Simulation summary

[LAK on r2SCAN geometries] amorphous InGaZnO4, Ga atom (bonded to 4 O at 1.85 to 1.94 Å), defect-free, quenched sample 1 (remark: such values missed their lab check; a learned potential made the glass): quadrupole coupling C_Q of ⁷¹Ga = 23.0 MHz